[r²SCAN+rVV10] thallium arsenic selenide (Tl3AsSe3) (R3m, No. 160): incompressibility = 25 GPa